Calculated properties

HSE06 run on MgAlInPbO6 (R3) finished: calculated E_g (direct) = 3.100 eV
HSE06 run on K2NiF4-type Ba2ZrO4 finished: calculated E_g (direct) = 4.817 eV, median energy of optical excitations = 10.36 eV
r2SCAN run on PbSn5Te6 (C2/m) finished: calculated E_g (direct) = 0.253 eV
PBEsol run on rhombohedral MgCdSSe (No. 160), +0.75% uniaxial strain along [0001] finished: calculated E_g (direct) = 1.145 eV
LDA run on scheelite hafnium germanate, +6.75% shear strain between [110] and [001] finished: calculated E_g (direct) = 4.229 eV
LDA run on rhombohedral Ge2Bi2S2Te3 (No. 160) finished: calculated E_g (direct) = 0.642 eV
HSE06+D3 run on CH3N3O2Se (P-1), +1.6% biaxial strain in the (010) plane finished: calculated E_g (direct) = 5.235 eV
MS0 run on Cs2SrS2O8 (R-3m) finished: calculated E_g (direct) = 6.551 eV